{"formula": "reaction RhCp(CO)2* → Rh(cyclo[CCHCHCHCH])(CO)2* + H* on Rh(211) precovered with 11.2 H per nm²", "case": "1.78 nm² surface supercell", "xc": "harmonic transition-state theory on rev-vdW-DF2", "remark": "this method missed its lab check on clean surfaces' barriers; the barrier may be too low, as DFT didn't follow the whole path; DFT didn't follow the whole path; the saddle is mainly another motion than the bond's breaking; may be too fast, as any rise to the separated fragments isn't counted", "log₁₀ of the reaction probability per gas-surface collision at 300 °C, without blocking by the layer": 0.0}
{"formula": "N(CH3)2 dissociation step Mo((CH3)3CN)2(N(CH3)2)2* → Mo((CH3)3CN)2(N(CH3)2)* + N(CH3)2* on Mo(321), NH precoverage 9.0 nm⁻²", "case": "1.67 nm² surface supercell", "xc": "harmonic transition-state theory on r²SCAN+rVV10//rev-vdW-DF2", "remark": "the same calculation in rev-vdW-DF2 missed its lab check on clean surfaces' barriers; the layer rearranges into a higher form than its reference, and a lower one may exist; the search may have missed a lower arrangement of the layer; any barrier to entering the layer is left out; may be too fast, as any rise to the separated fragments isn't counted", "log₁₀ of the reaction probability per gas-surface collision at 300 °C, without blocking by the layer": 0.0}
{"formula": "reaction HCOOH* → HCO* + OH* on Ru(10-15) precovered with 2.2 tmm per nm²", "case": "1.35 nm² cell, tmm: trimethylenemethane", "xc": "harmonic transition-state theory on RPBE//rev-vdW-DF2", "remark": "the layer has a lower arrangement that the search missed; counts from the reactant's rearranged layer; the search may have missed a lower arrangement of the layer; any barrier to entering the layer is left out", "log₁₀ of the reaction probability per gas-surface collision at 300 °C, without blocking by the layer": -3.6}
{"formula": "Si2H6(a) → SiH3SiH2(a) + H(a) on Si-terminated TaSi2(10-12) predosed to a coverage of 6.5 I atoms/nm²", "case": "1.53 nm² surface supercell", "xc": "harmonic transition-state theory on optB88-vdW//rev-vdW-DF2", "remark": "the same calculation in rev-vdW-DF2 missed its lab check on clean surfaces' barriers; the surface itself rearranges; the layer rearranges into a higher form than its reference, and a lower one may exist; the search may have missed a lower arrangement of the layer; any barrier to entering the layer is left out", "log₁₀ of the reaction probability per gas-surface collision at 300 °C, without blocking by the layer": -12.8}
{"formula": "the reaction CO* → C* + O* on Al/Co-terminated CoAl(110) precovered with 6.6 CO per nm²", "case": "0.91 nm² cell", "xc": "harmonic transition-state theory on RPBE//rev-vdW-DF2", "remark": "the layer rearranges into a higher form than its reference, and a lower one may exist; any barrier to entering the layer is left out", "log₁₀ of the reaction probability per gas-surface collision at 300 °C, without blocking by the layer": -14.3}
{"formula": "PtCl2(CO)2(ads) → PtCl(CO)2(ads) + Cl(ads) on Si-terminated PtSi(011), axes b < a < c, at an I precoverage of 5.7 nm⁻²", "case": "1.58 nm² surface supercell", "xc": "harmonic transition-state theory on optB88-vdW//rev-vdW-DF2", "remark": "the same calculation in rev-vdW-DF2 missed its lab check on clean surfaces' barriers; the barrier may be far too high, as the top wasn't joined to the reactant; any barrier to entering the layer is left out; no saddle, as the path falls straight to the products; may be too fast, as any rise to the separated fragments isn't counted", "log₁₀ of the reaction probability per gas-surface collision at 300 °C, without blocking by the layer": -6.0}
{"formula": "reaction SiH3N(CH3)2* → SiH2N(CH3)2* + H* on Si-terminated MnP-type RhSi(011) (axes b < a < c) precovered with 3.8 PF3 per nm²", "case": "1.58 nm² surface supercell", "xc": "harmonic transition-state theory on r²SCAN+rVV10//rev-vdW-DF2", "remark": "the same calculation in rev-vdW-DF2 missed its lab check on clean surfaces' barriers; the layer rearranges into a higher form than its reference, and a lower one may exist; may be too fast, as any rise to the separated fragments isn't counted", "log₁₀ of the reaction probability per gas-surface collision at 300 °C, without blocking by the layer": 0.0}
{"formula": "reaction AlH3(N(CH3)3)* → AlH3* + N(CH3)3* on Al-terminated Al3Ti(110) precovered with 6.4 I per nm²", "case": "1.4 nm² surface supercell", "xc": "harmonic transition-state theory on rev-vdW-DF2", "remark": "this method missed its lab check on clean surfaces' barriers; the layer has a lower arrangement that the search missed; any barrier to entering the layer is left out; only an estimate, as no saddle converged; may be too fast, as any rise to the separated fragments isn't counted", "log₁₀ of the reaction probability per gas-surface collision at 300 °C, without blocking by the layer": -1.3}
{"formula": "NbF5* → NbF4* + F* step on Si-terminated NbSi2(10-12) at a N(CH3)2 precoverage of 3.3 nm⁻²", "case": "1.53 nm² surface supercell", "xc": "harmonic transition-state theory on optB88-vdW//rev-vdW-DF2", "remark": "the same calculation in rev-vdW-DF2 missed its lab check on clean surfaces' barriers; the surface itself rearranges; the search may have missed a lower arrangement of the layer; may be too fast, as any rise to the separated fragments isn't counted", "log₁₀ of the reaction probability per gas-surface collision at 300 °C, without blocking by the layer": 0.0}
{"formula": "CH3CH(CH3)OH* decomposition to CH3C(CH3)OH* + H* over Ir(111) in the presence of coadsorbed ethylcyclopentadienyl (EtCp) at 1.9 nm⁻²", "case": "1.61 nm² surface supercell", "xc": "harmonic transition-state theory on r²SCAN+rVV10//rev-vdW-DF2", "remark": "the same calculation in rev-vdW-DF2 missed its lab check on clean surfaces' barriers; any barrier to entering the layer is left out; may be too fast, as any rise to the separated fragments isn't counted", "log₁₀ of the reaction probability per gas-surface collision at 300 °C, without blocking by the layer": -2.6}
{"formula": "the reaction Ni(dmap)2* → Ni(dmap)* + dmap* on Ni/Si-terminated NiSi(111) precovered with 3.9 I per nm²", "case": "1.54 nm² cell, dmap: 1-dimethylamino-2-propoxide", "xc": "harmonic transition-state theory on RPBE//rev-vdW-DF2", "remark": "any barrier to entering the layer is left out; may be too fast, as any rise to the separated fragments isn't counted", "log₁₀ of the reaction probability per gas-surface collision at 300 °C, without blocking by the layer": 0.0}
{"formula": "reaction CoH(PF3)4* → CoH(PF3)3* + PF3* on Co/Si-terminated CoSi(100) precovered with 2.6 PF3 per nm²", "case": "1.56 nm² surface supercell", "xc": "harmonic transition-state theory on RPBE//rev-vdW-DF2", "remark": "any barrier to entering the layer is left out; an earlier saddle may be higher; may be too fast, as any rise to the separated fragments isn't counted", "log₁₀ of the reaction probability per gas-surface collision at 300 °C, without blocking by the layer": -16.3}
{"formula": "reaction Cu(hfac)(vtms)* → Cu(CF3C(O)CC(CF3)O)(vtms)* + H* on Al-terminated θ-CuAl2(001) precovered with 15.9 Al per nm²", "case": "1.83 nm² cell, hfac: hexafluoroacetylacetonate, vtms: vinyltrimethylsilane, SiC5H12", "xc": "harmonic transition-state theory on rev-vdW-DF2", "remark": "this method missed its lab check on clean surfaces' barriers; the barrier may be far too high, as the path may not begin at the reactant's lowest pose; may be too fast, as any rise to the separated fragments isn't counted", "log10 of the reactive uptake coefficient per gas-surface collision at T = 300 °C": -0.1}
{"formula": "SiH3CH3* → CH3* + SiH3* on NiSi2(111) with Si termination and a PF3 precoverage of 1.7 per nm²", "case": "1.15 nm² surface supercell", "xc": "harmonic transition-state theory on RPBE//rev-vdW-DF2", "log₁₀ of the reaction probability per gas-surface collision at 300 °C, without blocking by the layer": -21.2}
{"formula": "the reaction SiHCl3* → SiCl3* + H* on Si-terminated CoSi2(111) precovered with 3.6 CO per nm²", "case": "1.12 nm² cell", "xc": "harmonic transition-state theory on RPBE//rev-vdW-DF2", "remark": "may be too fast, as any rise to the separated fragments isn't counted", "log₁₀ of the reaction probability per gas-surface collision at 300 °C, without blocking by the layer": -14.7}
{"formula": "reaction MoO2Br2* → MoO2Br* + Br* on Si-terminated tetragonal MoSi2(112) precovered with 4.0 N(CH3)2 per nm²", "case": "1.24 nm² surface supercell", "xc": "harmonic transition-state theory on optB88-vdW//rev-vdW-DF2", "remark": "the same calculation in rev-vdW-DF2 missed its lab check on clean surfaces' barriers; the saddle has no imaginary mode on a rigid slab; the surface itself rearranges; any barrier to entering the layer is left out; may be too fast, as any rise to the separated fragments isn't counted", "log₁₀ of the reaction probability per gas-surface collision at 300 °C, without blocking by the layer": 0.0}
{"formula": "reaction Si2Cl6* → 2 SiCl3* on Ni-terminated δ-Ni2Si(100) (axes b < a < c) precovered with 1.9 PF3 per nm²", "case": "1.05 nm² surface supercell", "xc": "harmonic transition-state theory on optB88-vdW//rev-vdW-DF2", "remark": "the same calculation in rev-vdW-DF2 missed its lab check on clean surfaces' barriers; close to its periodic image, so may depend on the cell's size; any barrier to entering the layer is left out; only an estimate, as no saddle converged", "log₁₀ of the reaction probability per gas-surface collision at 300 °C, without blocking by the layer": -0.6}